According to GGA-PBEsol, T1-Mo5Si3 (ε_biax = +4.5% in the (110) plane, all other strains zero) has a density of states within about 0.4 eV of the Fermi energy of 0.727 states/eV per atom, an E_strained − E_unstrained of 92.26 meV per atom and a mean in-plane stress σ∥ (positive = tensile) of 21.04 GPa.

According to TPSS, cadmium telluride (CdTe) in P6_3/mmc, no. 194 (remark: doubtful) has a density of states within about 0.4 eV of the Fermi energy of 0.181 states/eV per atom.